| crystal | space group | case | method | theoretical smallest direct gap [eV] |
|---|---|---|---|---|
| PbB2Se4(100) slab | I422, no. 97 | 3.7 Å slab | GW (G0W0 from r2SCAN) | 1.998 |
| TlCdSbCl6(11-20) slab | P312, no. 149 | 10.2 Å slab | HSEsol | 4.168 |
| Pb4Se3Te(100) slab | Imm2, no. 44 | 15.5 Å slab | HSE06 | 0.758 |
| CsRbSb2S4 | C2, no. 5 | - | HSE06 | 2.648 |